Calculated properties

1. TlAsTe2 (R3m), (11-20) face, film thickness 4.2 Å: DFT (r2SCAN) surface formation energy 0.1 J/m²
2. La2PtPd (R-3m), (11-20) surface, 8.4 Å film: r2SCAN+SOC (remark: doubtful: it includes the strain energy of another functional's geometry) surface formation energy 1.0 J/m²
3. K2Na2HgAs2 (R-3m), (11-20) face, film thickness 10.6 Å: hybrid DFT (HSE06) surface formation energy 0.3 J/m²
4. Ir8Pt (I4/mmm), (100) face, film thickness 8.1 Å: DFT (r2SCAN) surface formation energy 3.1 J/m²
5. LaAu2In2 (I4/mmm), (100) surface, 4.4 Å film: DFT (r2SCAN) surface formation energy 0.9 J/m²
6. BaCu8P4 (P-1), (100) face, film thickness 15.1 Å: PET-OMat-S (machine-learned potential) surface formation energy 0.9 J/m²
7. MgCu2SiS4 (I-42m), (100) face, film thickness 13.4 Å: DFT (r2SCAN) surface formation energy 1.1 J/m²
8. NiSiSe (Pca21), (100) face, film thickness 8.5 Å: BEEF-vdW (remark: doubtful: it includes the strain energy of another functional's geometry) surface formation energy 0.8 J/m²
9. Sc6ZnAl5 (Cmmm), (010) face, film thickness 14.2 Å: MACE-MPA-0 (machine-learned potential) surface formation energy 1.3 J/m²
10. Ni4Cu (I4/m), (110) surface, 3.9 Å film: vdW-DF-cx (remark: doubtful: it includes the strain energy of another functional's geometry) surface formation energy 3.3 J/m²
11. Mn2TiS4 (C2/m), (110) face, film thickness 9.4 Å: DFT (PBEsol) surface formation energy 0.8 J/m²
12. Ti4BiN2S (P-6m2), (11-20) face, film thickness 8.0 Å: HSE12 (remark: doubtful: it includes the strain energy of another functional's geometry) surface formation energy 1.4 J/m²
13. Mg5Cu (P-62m), (10-10) face, film thickness 18.4 Å: rVV10 (remark: doubtful: it includes the strain energy of another functional's geometry) surface formation energy 0.9 J/m²
14. Mo4Cr5 (I4/mmm), (110) face, film thickness 12.6 Å: HSEsol (remark: doubtful: it includes the strain energy of another functional's geometry) surface formation energy 3.3 J/m²
15. CrTiZrN3 (I4mm), (110) face, film thickness 4.3 Å: DFT (PBEsol) surface formation energy 1.3 J/m²
16. TlSe-type In0.5Ga0.5Te, (100) face, film thickness 16.5 Å: DFT (r2SCAN) surface formation energy 0.2 J/m²